[PET-OMat-S (machine-learned potential)] triclinic Pt₂Y₃La₂ (space group P-1): cell volume per atom = 28.5 Å³ per atom
[DFT (PBEsol)] trigonal Ta₂LiNaS₄ (space group P-3m1): cell volume per atom = 16.3 Å³ per atom
[HSE06 hybrid DFT] trigonal Al₃InPAs₃ (space group P3m1): cell volume per atom = 23.6 Å³ per atom
[DFT (PBEsol)] Pd2PtSn4 (space group C2/m): cell volume per atom = 20.9 Å³ per atom